First-principles data

HfZrO4 in Pc, N on O's site next to Y on Hf's site, polar orthorhombic phase, Hf and Zr in alternate (001) planes, charge 0, on the O site with 2 Zr at 2.04 to 2.16 Å and 1 Hf at 2.13 Å by DFT-r2SCAN (remark: such values missed their lab check, which had only other elements) => initial-state Zr 3d core-level shift ΔEB with respect to the perfect crystal for the atom at 2.6 Å from the defect centre -0.30 eV, initial-state Zr 3d core-level shift ΔEB with respect to the perfect crystal for the atom at 2.8 Å from the defect centre -0.20 eV, initial-state Hf 4f core-level shift ΔEB with respect to the perfect crystal for the atom at 3.1 Å from the defect centre -0.12 eV
baddeleyite (zirconia), gallium–silicon defect pair (Ga(Zr)–Si(Zr)), defect charge of -1 by DFT-r2SCAN (remark: such values missed their lab check, which had only other elements) => initial-state Zr 3d core-level shift ΔEB with respect to the perfect crystal for the atom at 3.1 Å from the defect centre 0.01 eV, initial-state Zr 3d core-level shift ΔEB with respect to the perfect crystal for the atom at 4.0 Å from the defect centre -0.29 eV, initial-state Zr 3d core-level shift ΔEB with respect to the perfect crystal for the atom at 4.6 Å from the defect centre -0.38 eV, initial-state Zr 3d core-level shift ΔEB with respect to the perfect crystal for the atom at 5.0 Å from the defect centre -0.37 eV, initial-state Zr 3d core-level shift ΔEB with respect to the perfect crystal for the atom at 5.3 Å from the defect centre -0.39 eV
tetragonal zirconium silicate (ZrSiO4) in I41/amd, vacancy–hydrogen defect pair (V(O)–H(i)), defect charge of -3 by DFT-r2SCAN (remark: such values missed their lab check, which had only other elements) => initial-state Zr 3d core-level shift ΔEB with respect to the perfect crystal for the atom at 1.6 Å from the defect centre -3.51 eV, initial-state Zr 3d core-level shift ΔEB with respect to the perfect crystal for the atom at 2.1 Å from the defect centre -2.19 eV